Simulation summary

When the Ni-doped Σ3 (112)[1-10] symmetric tilt grain boundary of fcc Rh (substituting for Rh, 5.65 solute atoms per nm²) is calculated with DFT (LDA) (remark: the functionals differ on the solute's moment), the magnetic moment of the Ni solute is 0.00 μB.